DFT results

According to r2SCAN meta-GGA, the Sc6AsSe3(100) surface in #11 (remark: on (100), next to Sc) has an energy of H2's fragments side by side in r2SCAN of -1.98 eV.
At the r2SCAN meta-GGA level, the Hf3C2Sb(0001) surface in #194 (remark: on the Hf side of (0001), next to Hf) shows an energy of H2's fragments side by side in r2SCAN of -3.10 eV.
At the r2SCAN meta-GGA level, the LiTiCoSi(110) surface in #216 (remark: on (110), next to Co, Si and Ti) shows an energy of H2's fragments side by side in r2SCAN of -1.97 eV.
According to r2SCAN meta-GGA, the (001) surface of TlCuTe2 in I-42d (remark: on the Te side of (001), next to Te) has an energy of H2's fragments side by side in r2SCAN of 0.22 eV.
At the r2SCAN meta-GGA level, the Zr4Cu2In5(100) surface in #12 (remark: on (100), next to In and Zr) shows an energy of H2's fragments side by side in r2SCAN of 0.04 eV.